LAK on r2SCAN geometries gives an H atom (neighbours Zn at 1.72 Å (which has 3 O), Zn at 1.73 Å (3 O); nearest O at 2.54 and 2.77 Å) at an O vacancy holding one H (charge 0; as H on metal; the missing O was bonded to 1 In, 1 Ga and 2 Zn; nearest metals Ga at 1.8 Å, Zn at 1.9 Å, Zn at 2.2 Å, In at 2.4 Å and Zn at 3.4 Å) in amorphous InGaZnO4 cooled from the melt at 270 K/ps (remark: a learned potential made the glass; it may ionize in a larger cell; this form is never the stable one in HSE06) a l = 0 component of the spin population in the atom's PAW augmentation sphere of 0.026 electrons.